Calculated properties

O vacancy with added NH near the interface of nitrided SiO2 on the polar faces of 4H-SiC, nitrided a-SiO<sub>2</sub> on 4H-SiC(0001), Si face, interface 1, 0.9 Å into the SiO<sub>2</sub>
functional: TASK
remark: one site in one model; one charge is only metastable; the passivant doesn't stay bonded at the defect; includes a wider rearrangement of the stack; the same calculation in HSE06 missed its lab check
defect level (0/-1) above E<sub>V</sub> of 4H-SiC: 3.12 eV

(CH3)2NNH2* → CH3N(CH2)NH2* + H* on Ru(0001) with 3.1 Me-amd per nm², 1.59 nm² cell, Me-amd: N,N'-dimethylacetamidinate
functional: RPBE//rev-vdW-DF2
remark: the clean surface's cell may differ in width
transition-state energy relative to that on the clean surface, both referenced to the gas phase: 2.22 eV